RhTa (P4/mmm) by M06-SX -> electronic density of states near the Fermi level (within about 0.2 eV) 0.494 states/eV per atom, Fermi velocity averaged over the Fermi surface 9.613 10⁵ m/s